First-principles data

D022 WNi3 by MS2 → theoretical band gap 0.0 eV
Sr2CaPbTe4 (No. 10), under uniaxial strain of +1% in the [001] direction by GW (G₀W₀@r2SCAN) → theoretical band gap 3.0 eV